Simulation summary

formula; space group; case; method; remark; result
tetragonal scheelite bismuth vanadium tetraoxide; -; uniaxially strained by +2% along [001], zero transverse strain; RS-DDH; -; calculated E_g^dir 3.528 eV
CTiV; P-3m1, #164; (4+4) SL; GFN1-xTB (tight binding); -; volume 11.6 Å3/atom
FeNi2Cu; P4/mmm; -; PET-OMat-S (machine-learned potential); -; ΔH_f -0.02 eV atom⁻¹
Sr2MnO2Cl2; I4/mmm, #139; uniaxially strained by +1.6% along [001], zero transverse strain; PET-OMat-S (machine-learned potential); without LO-TO splitting; highest-frequency Γ mode without LO–TO splitting 498 1/cm